DFT-PBEsol gives trigonal PdCaSeO6(11-20) in P312 (7.5 Å thick film) an EA of 6.0 eV.